[r2SCAN+rVV10] Sr2LaInSe4 (P2/m): mean electron mass = 0.53 electron masses
[r2SCAN+rVV10] C18H22CuN4O8S2 (P-1): gap slope with pressure = -128 meV/GPa, calculated gap slope with log volume = 2.32 eV, calculated least direct gap slope with log volume = 1.55 eV, hydrostatic bulk modulus = 18.1 GPa
[r2SCAN] tetragonal ZnVGd2As2O2 (P-4m2, No. 115): interband ε2 (0.5 eV) = 12, interband ε2 (0.75 eV) = 8.4, interband ε2 (1 eV) = 6.9, interband ε2 (1.25 eV) = 5.2, interband ε2 (1.5 eV) = 2.1, interband ε2 (2 eV) = 2.5
[r2SCAN] La2NiGa12 (P4/nbm): energy of formation = -0.47 eV per atom
[r2SCAN] tetragonal Ga8Pd (I4/mmm, No. 139): resistivity times mean free path along worst axis = 8.54 ×10⁻¹⁶ Ω m²
[r2SCAN] monoclinic Ag2PdBa5 (C2/c, No. 15): bulk modulus = 16 GPa
[r2SCAN+rVV10] monoclinic La4Br5Cl (C2/m, No. 12): field gradient Vzz (Cl) = -0.95 ×10²¹ V/m², field gradient's asymmetry (Cl) = 0.87, quadrupole coupling size (Cl) = 1.88 MHz, highest NQR line (Cl) = 1.05 MHz
[r2SCAN] hexagonal AlZnY (P-6m2, No. 187) (remark: metallic, and in good metals electrons carry most of the heat): bulk over shear modulus = 1.27, longitudinal sound speed = 5.67 km/s, transverse sound speed = 3.51 km/s, mean sound speed = 3.87 km/s, Debye temperature = 421 K, minimum lattice thermal conductivity = 0.94 W/(m K)
[r2SCAN] cubic Ba2NF (Fd-3m, No. 227): energy of formation = -1.96 eV per atom
[r2SCAN] orthorhombic AuPt3O6 (Cmmm, No. 65): interband ε2 (3 eV) = 11, interband ε2 (5 eV) = 5.3
[r2SCAN+U] CsBa2Ti2F11 (I-4m2): electron density of states mass = 12 m_e, effective density of conduction states at 300 K = 1.1e+21 per cm³, distance to the next conduction band of its spin = 0.00 eV, distance to the conduction bottom of the other spin = 0.65 eV, hole density of states mass = 21 m_e, effective density of valence states at 300 K = 2.4e+21 per cm³
[r2SCAN+rVV10] monoclinic PaMn2Na2Se6 (C2/m, No. 12): states at Fermi level with spin-orbit coupling = 0.18 per eV per atom
[r2SCAN] tetragonal Nb2LaRb2O7Cl (P4/mmm, No. 123): mean electron mass = 0.57 electron masses
[r2SCAN] tetragonal Al3Ru4Ti (I4/mmm, No. 139): permittivity at 633 nm (ε1) = 3.6, permittivity at 633 nm (ε2) = 10
[r2SCAN] trigonal In2Ti8C3N3 (P-3m1, No. 164): unscreened plasma energy of free electrons = 2.22 eV, least unscreened plasma energy over polarisations = 1.49 eV, lowest plasmon = 13.15 eV, plasmonic quality −ε1/ε2 at 633 nm = 0.00, sunlight absorbed by an opaque piece = 45 %, daylight through a 10 nm film = 24 %
[r2SCAN+rVV10] cubic SnSrCs2Cl6 (Fm-3m, No. 225): highest NQR line (Cl) = 4.75 MHz
[r2SCAN] orthorhombic In4NiLa (Cmcm, No. 63): bulk modulus = 72 GPa
[r2SCAN] orthorhombic In2PtSc3 (Cmmm, No. 65): volume = 20.9 Å³ per atom
[r2SCAN+rVV10] rhombohedral CdK3Cs3Cl8 (R-3m, No. 166): quadrupole coupling size (K) = 2.19 MHz, highest NQR line (K) = 1.12 MHz, field gradient Vzz (Cd) = 0.81 ×10²¹ V/m², field gradient's asymmetry (Cd) = 0.00
[r2SCAN] orthorhombic SnIn2Rh2NiLa3 (Amm2, No. 38): field gradient Vzz (In) = -5.25 ×10²¹ V/m², field gradient's asymmetry (In) = 0.32, quadrupole coupling size (In) = 98.0 MHz, highest NQR line (In) = 16.2 MHz, field gradient Vzz (Sn) = -9.20 ×10²¹ V/m², field gradient's asymmetry (Sn) = 0.80
[r2SCAN] orthorhombic AlAu8Hf2 (Immm, No. 71): resistivity times mean free path along worst axis = 44.6 ×10⁻¹⁶ Ω m²
[r2SCAN] cubic WCdRa2O6 (Fm-3m, No. 225): field gradient Vzz (Ra) = 0.00 ×10²¹ V/m², field gradient Vzz (Cd) = 0.00 ×10²¹ V/m², field gradient Vzz (W) = 0.00 ×10²¹ V/m², field gradient Vzz (O) = 3.12 ×10²¹ V/m², field gradient's asymmetry (O) = 0.00, quadrupole coupling size (O) = 1.93 MHz
[r2SCAN] hexagonal Al3NiMg3Ge2 (P-62m, No. 189): wavelength (dip in reflectance) = 500 nm, reflectance (dip in reflectance) = 57 %
[r2SCAN] orthorhombic AlPd3La4 (Pmm2, No. 25): nearest neighbours (Pd–Al) = 2.79 Å, nearest neighbours (Pd–Pd) = 2.99 Å, nearest neighbours (La–Pd) = 3.08 Å
[r2SCAN] hexagonal Zn3Pt2NiLa3 (P-62m, No. 189): nearest neighbours (Ni–Zn) = 2.57 Å, nearest neighbours (Pt–Zn) = 3.00 Å, nearest neighbours (La–Pt) = 3.01 Å
[r2SCAN] hexagonal Ir3Y2Si (P63/mmc, No. 194): electrons per atom (filled shells, Y 4d) = 2.2, band centre from the Fermi level (filled shells, Y 4d) = -2.80 eV, electrons per atom (filled shells, Ir 5d) = 8.0, band centre from the Fermi level (filled shells, Ir 5d) = -2.92 eV, electrons per atom (filled shells, Si 3p) = 2.8, band centre from the Fermi level (filled shells, Si 3p) = -4.39 eV
[r2SCAN] orthorhombic PtZrHf (Fmmm, No. 69): nearest neighbours (Pt–Pt) = 2.73 Å, nearest neighbours (Hf–Pt) = 2.79 Å, nearest neighbours (Zr–Pt) = 2.91 Å
[r2SCAN] Nb2GaN (P63/mmc): plasma frequency = 3.04 eV, rms Fermi velocity = 4.19 ×10⁵ m/s, resistivity times mean free path = 23.3 ×10⁻¹⁶ Ω m², lowest plasma frequency = 2.69 eV, highest plasma frequency = 3.20 eV, resistivity times mean free path along best axis = 21.0 ×10⁻¹⁶ Ω m²
[r2SCAN] MgNi2RuC (P4/mmm): shear modulus = 104 GPa, Young's modulus = 266 GPa, Poisson ratio = 0.28, density = 7.34 g/cm³, hydrostatic bulk modulus = 204 GPa, universal anisotropy index = 0.49
[r2SCAN] hexagonal Ga2Ni3Ca (P6/mmm, No. 191): mean Bader charge (Ca) = 1.38 e, mean Bader charge (Ni) = -0.46 e, mean Bader charge (Ga) = 0.00 e
[r2SCAN+rVV10] orthorhombic CH5N3 (P212121, No. 19): electron mass (along c) = 0.65 m_e, electron mass (along a) = 1.0 m_e, electron mass (along b) = 1.8 m_e
[r2SCAN+rVV10] orthorhombic C3H10N2TeZn (Pbcm, No. 57): density = 2.54 g/cm³